Computed values

[DFT (r2SCAN)] ScB5P (space group P4mm): density of states within about 0.2 eV of the Fermi level = 0.298 states/eV per atom
[DFT (PBE)] NbMoO5 (space group Amm2, No. 38), at 4 GPa: lattice constant a = 3.801 Å, lattice constant b = 3.833 Å, lattice constant c = 12.94 Å, density = 4.737 g/cm³, mean distance to the nearest neighbour = 1.897 Å, shortest distance from O to its first shell of neighbours = 1.815 Å
[PBE+U] Ca2ScCoO5 (space group Ima2, No. 46): lattice constant a = 14.72 Å, lattice constant b = 5.759 Å, lattice constant c = 5.654 Å
[DFT (PBE)] KLaTi2O6 (space group Amm2, No. 38), -2% uniaxial strain along [001]: calculated smallest direct gap = 2.158 eV
[HSE06@PBE] CdZn5O6 (space group P3m1, No. 156), -1.5% biaxial strain in the (0001) plane, other dimensions held: calculated band gap = 1.72 eV
[HSE06@PBE] ordered Sn0.5Si0.5O2 (space group I-4, No. 82), +1% biaxial strain in the (110) plane: calculated band gap = 5.06 eV
[DFT (PBE)] AuGaSe2 (space group P3m1, No. 156), at 2 GPa (remark: doubtful): lattice constant c = 6.679 Å
[DFT (PBE)] ordered Sn0.75Ge0.25O2 (space group I-42m, No. 121), -1.2% biaxial strain in the (001) plane: calculated smallest direct gap = 1.243 eV
[LAK] PdNi5GeSi5 (space group Pmm2, No. 25) (remark: doubtful: it includes the strain energy of another functional's geometry): formation energy = -0.21 eV per atom
[DFT (PBEsol)] ordered Hf0.5Ti0.5O2 (space group I-4m2, No. 119) (remark: without LO-TO splitting): highest zone-center phonon = 683 cm⁻¹
[PET-OMat-S (machine-learned potential)] MnFePtNi (space group P4mm, No. 99) (remark: without LO-TO splitting): highest zone-center phonon = 246 cm⁻¹
[PET-OMAD-S (machine-learned potential)] Ba2ZrS4 (space group I4/mmm, No. 139), +1% biaxial strain in the (001) plane: energy relative to the unstrained cell = 2.131 meV/atom, mean in-plane stress, positive in tension = 1.228 GPa
[DFT (PBEsol)] RuNi3Si4 (space group R3, No. 146): formation energy = -0.58 eV per atom
[DFT (PBE)] SrHg2Si2 (space group Imm2), -1.2% biaxial strain in the (001) plane: lattice constant a = 4.013 Å, lattice constant b = 5.168 Å, lattice constant c = 11.34 Å, density = 7.695 g/cm³, mean distance to the nearest neighbour = 2.709 Å, shortest distance from Si to its first shell of neighbours = 2.444 Å
[DFT (PBE)] Zr11VO24 (space group Pmm2, No. 25), +1% biaxial strain in the (001) plane: volume = 11.6 Å³ per atom
[DFT (PBEsol)] LiC (space group Immm, No. 71), +3% biaxial strain in the (010) plane: calculated smallest direct gap = 3.499 eV